1. BiCuVO4(O2) in P21/c: r2SCAN+rVV10 calculated direct gap Eg^dir 1.41 eV
2. neodymium titanium vanadium oxide Nd2TiVO6 in C2/c, no. 15: r2SCAN (remark: 4f moments left out) largest atomic magnetic moment 1.85 μB, saturation magnetization 0.00 T, energy gain of the FM state over the most stable alternative spin configuration -55 meV per magnetic atom